Calculated properties

HSE06 on r2SCAN geometries run on amorphous InZnO_x (In/Zn = 1/5), Zn atom (neighbours O at 1.87, 1.94, 1.95 and 2.41 Å; nearest metal Zn at 2.58 Å; 2.34 Å from the defect) at an O vacancy (charge +2; the missing O was bonded to 1 In and 3 Zn; nearest metals Zn at 2.2 Å, In at 2.3 Å, Zn at 2.3 Å, Zn at 2.5 Å and Zn at 3.3 Å) (remark: such values missed their lab check; a learned potential made the glass) finished: quadrupole coupling C_Q of ⁶⁷Zn = 43.0 MHz, field-gradient asymmetry η = 0.70